Formula & Case & Method & Remark & Result \\
\hline
OH-terminated amorphous Al$_{2}$O$_{3}$ (7.2 OH nm⁻²) & C atom (in a molecule with no bond to the surface; bonded to H and 2 C; one of 5 alike) of intact adsorbed PhSH, coverage 0.90 per nm² & r2SCAN ΔSCF on r2SCAN+rVV10 geometries & its lab check passed, but had no case like this; one small patch, and a learned potential made the glass; the surface is metastable, as it has a lower form & E$_{B}$(C 1s) (adsorbate-free surface E$_{vac}$ = 0, calibrated to one experimental line) 290.07 eV \\
bare Ru(0001) surface & reaction CHO2* → CHO* + O* at a full inhibitor layer of HCOOH (bound by HCOOH → CHO2* + ½ H2; 7.6 per nm²), 1.57 nm² cell & optB88-vdW//r2SCAN+rVV10 & r2SCAN+rVV10 missed its lab check on layers' densities and losses; the products may lie far above their lowest places & ΔE$_{rxn}$ (adsorbed products) 1.95 eV \\
Sc_Al + O_N complex at the (10$\bar{1}$0)-plane 180° domain wall in wurtzite AlN & the zigzag inversion boundary IDB*, charge +1, defect at (0.333, 0.667, 0) and (0.333, 0.667, -0.5) of the non-polar parent's cell, one defect per 93 Å² of wall, wall moving held flat & LDA on r2SCAN+rVV10 geometries & not checked against measurements; uncorrected for its images' field, which can attract the wall & barrier to the wall stepping through the defect in the more favorable direction 3.064 eV; barrier to the wall stepping through the defect in the less favorable direction 3.233 eV; maximum cumulative energy rise as the domain wall passes the defect, easier direction 3.233 eV; largest overall uphill energy for the domain wall to get past the defect, harder of the two directions 3.296 eV \\
single Ru adatom on 1 ML pseudomorphic Ru/Rh(111) & - & transition-state theory on RPBE with PBEsol's prefactor & not checked against measurements; functionals disagree on its spin; the added element's arrangement is assumed & hopping rate per path in the easiest direction at 25 °C 75000 s⁻¹; hopping rate per path in the easiest direction at 100 °C 2.6e+06 s⁻¹; hopping rate per path in the easiest direction at 250 °C 1.4e+08 s⁻¹; hopping rate per path in the easiest direction at 400 °C 1.3e+09 s⁻¹ \\
c-CeO$_{2}$(111) (fluorite, Fm-3m, free-standing slab, 6 cation layers) & bare & r2SCAN+rVV10 & the same calculation in HSE06 missed its lab check; the k-mesh can miss a band edge & ionisation energy I from bulk E$_{v}$ (mean of top and bottom faces) 6.67 eV \\
reaction Sc(MeCp)* → Sc(cyclo[C(CH2)CHCHCHCH])* + H* on Al/Sc-terminated Al3Sc(111) & - & optB88-vdW//rev-vdW-DF2 & this method puts whole depositions too far uphill & ΔE$_{rxn}$ (species adsorbed separately) 0.23 eV \\
bare Si(100) p(2x2) slab with tilted dimers & one impact of a neutral 35 eV Ar atom, incident along the normal, aimed at a point 0.1 Å from the highest Si atom, on a line that passes 0.10 Å from Si at the top and 1.82 Å from Si 1.4 Å below the top, slab at 0 K, depths below the host's highest atom, negative above it & r2SCAN molecular dynamics & one trajectory, not a mean & E$_{kin}$,proj(t = 81.6 fs) 0.41 eV; E$_{kin}$,proj(t = 162.9 fs) 0.40 eV; E$_{kin}$,proj(t = 240 fs) 0.79 eV; E$_{kin}$,proj(t = 296.8 fs) 1.11 eV; E$_{kin}$,proj(t = 350.8 fs) 1.15 eV \\
gas-phase dissociation GaMe2(NEt2)⁺ → GaMe(NEt2)⁺ + CH3 & - & ωB97M-V//ωB97X-D3(BJ) & not checked against measurements & reaction energy for dissociation at 0 K 1.67 eV \\
rhombohedral molybdenum disulfide & Si substituting for Mo ($\mathrm{Si_{Mo}}$) & DD-RSH-CAM & - & r$_{min}$(Si–S), charge state q = 0 2.20 Å; Si dopant offset from the lattice site at q = 0 0.47 Å; r$_{min}$(Si–S), charge state q = -1 2.27 Å; Si dopant offset from the lattice site at q = -1 0.03 Å; r$_{min}$(Si–S), charge state q = -2 2.31 Å; Si dopant offset from the lattice site at q = -2 0.00 Å \\
bare Ir(111) & C atom (bonded to H, C and N, and to Ir of the surface; one of 2 alike) of intact adsorbed pyrrole, coverage 0.98 per nm² & r2SCAN+rVV10 & - & interatomic distance between bonded C and H atoms 1.08 Å; length of the C–C bond 1.43 Å; interatomic distance between bonded C and N atoms 1.47 Å; C–Ir(surf) bond length 2.11 Å; height above the topmost non-hydrogen atom of the adsorbate-free surface 2.1 Å \\
HCl adsorbed on a bare GaP(110) slab & coverage 0.80 per nm², reacted: split into Cl (on Ga) and H (on P), 1 Cl-H bond opened & RPBE-D3//r2SCAN+rVV10 & the same calculation in r2SCAN+rVV10 missed its lab check; other products may be lower & energy of reactive adsorption from the gas phase, negative for exothermic adsorption -1.20 eV \\
otherwise H-covered Si(001)-2×1 & reaction SiH3CH3(g) → SiH3* + CH3* (dissociative adsorption) at the two atoms of one dimer (bare Ge and bare Ge), 2.36 nm² cell & transition-state theory on HSE06-D3(BJ)//r2SCAN+rVV10 & r2SCAN+rVV10 missed its lab check on barriers & log10 of the rate constant in s⁻¹ from the adsorbed state at 800 °C 5.3; log10 of the rate constant in s⁻¹ from the adsorbed state at 1000 °C 6.4 \\
non-polar orthorhombic (Pbcn) ZrO2 with Sn on 25% of the cation sites & stress-free, one quasi-random Zr24Sn8O64 cell & r2SCAN+rVV10 & - & Bader charge of Sn (average) 2.61 e; Bader charge of Zr (average) 2.70 e; Bader charge of O (average) -1.34 e \\
slab model of the orthorhombic Pca21 ZrO$_{2}$ (100) surface (free-standing, 6 cation layers) & polar axis c, with 2 HF taken up on each face per 26 Å² cell & r2SCAN+rVV10 & not checked against measurements; sensitive to the arrangement of H & magnitude of the vacuum-level step across the film 0.00 eV; Δ(E$_{vac}$ − E$_{VBM}$) relative to the bare film (bulk VBM, mean of the two faces) -0.17 eV \\
α-cristobalite SiO$_{2}$(101) slab bearing 4.9 single silanols (≡Si-OH) per square nanometer of surface & band of the Ru-C stretch of CH bonded to two C and Ru (one mode per cell) at the reacting site after the step O-H* + RuCp2 → O-Ru(C5H5)* + CpH, 1.6 nm² cell & r2SCAN+rVV10 & such values missed their lab check in r2SCAN+rVV10; the product may have lower forms; less sure, as it couples to atoms that were held & vibrational frequency in the harmonic approximation 457 cm^-1; harmonic frequency of the deuterated isotopologue (D replacing H) 431 cm^-1 \\
bare NiSi(010), in the setting Pnma, whose b is the shortest axis & Cl atom (bonded to Hf) of intact adsorbed HfCl4, coverage 0.89 per nm² & PBEsol ΔSCF on r2SCAN+rVV10 geometries & its lab check passed, but had no case like this; the thin slab distorts; the surface is metastable, as it has a lower form & Cl 2p3/2 core-electron binding energy (CEBE) from E$_{F}$ on a scale anchored to one measured line 198.82 eV \\